## CsNaSeF6 in P312, no. 149
GGA-PBEsol results
effective mass of electrons: 1.69 m_e